Simulation summary

Pt4Pd3Si (space group I4/mmm), +3.38% shear strain between [110] and [001] | PET-OMat-S (machine-learned potential) (remark: without LO-TO splitting) | highest-frequency Γ mode without LO–TO splitting: 244 cm⁻¹
SrCaSc4O8 (space group F-43m), +2.25% biaxial strain in the (110) plane | PBEsol (remark: without LO-TO splitting) | highest-frequency Γ mode without LO–TO splitting: 617 cm⁻¹
CuSnS3 (space group R-3), -2.25% uniaxial strain along [0001], other dimensions held | r²SCAN+D3(BJ) (remark: without LO-TO splitting) | highest-frequency Γ mode without LO–TO splitting: 354 cm⁻¹
LiLuS2 (space group R-3m) | PET-OMat-S (machine-learned potential) (remark: without LO-TO splitting) | highest-frequency Γ mode without LO–TO splitting: 286 cm⁻¹
CdPdAu6 (space group I4/mmm) | HSE06 (remark: without LO-TO splitting) | highest-frequency Γ mode without LO–TO splitting: 152 cm⁻¹
MgPo (space group F-43m) | r2SCAN (remark: without LO-TO splitting) | highest-frequency Γ mode without LO–TO splitting: 220 cm⁻¹
CsNO2 (space group C2) | r2SCAN (remark: without LO-TO splitting) | highest-frequency Γ mode without LO–TO splitting: 1352 cm⁻¹
CuSnAsTe (space group R3m) | r2SCAN (remark: without LO-TO splitting) | highest-frequency Γ mode without LO–TO splitting: 220 cm⁻¹